Simulation summary

We ran DFT (r2SCAN) on Cu2(AsO4)Cl (space group P21/m, no. 11) (remark: without LO-TO splitting) and found that its top optical phonon is 934 cm⁻¹. We ran DFT (r2SCAN) on TmPtIn (space group P-62m, no. 189) and found that its root mean square Fermi speed is 0.44 ×10⁶ m/s, its coupling weighted logarithmic mean phonon energy is 9.9 meV, its coupling weighted root mean square phonon energy is 12 meV, its lambda times mean square phonon energy is 71 meV², its phonon energy below which half of lambda lies is 11 meV and its highest phonon energy is 23 meV. We ran DFT (r2SCAN) on BiScIrO6 (space group P-31c) (at 600 K) and found that its lattice thermal conductivity is 1.4 W/(m K), its isotopically pure lattice thermal conductivity is 1.4 W/(m K), its lattice thermal conductivity in 100 nm grains is 1.3 W/(m K), its lattice thermal diffusivity is 0.48 mm²/s, its isochoric heat capacity is 2.96 MJ/(m³ K) and its heat capacity weighted anharmonic linewidth percent of frequency is 5.5. We ran DFT (r2SCAN) on BaZr2F10 (space group C2/c, no. 15) and found that its isochoric specific heat at 298 K is 0.537 J/(g K).